DFT results

- clean β-Si3N4(0001) surface, surface Si atom (bonded to 3 N, and to Cl of the adsorbate; 0.2 Å below the adsorbate-free surface's top heavy atom) beside reacted SiMe3Cl (split into C3H8Si (on N and Si), H (on N) and Cl (on Si)), adsorption density 0.67 nm⁻²: r²SCAN+rVV10 (remark: the surface is metastable, as it has a lower form; other products may be lower) Si-N bond length (min) 1.72 angstrom, largest bonded Si–N distance 1.78 angstrom, bond length between surface Si and adsorbate Cl 2.03 angstrom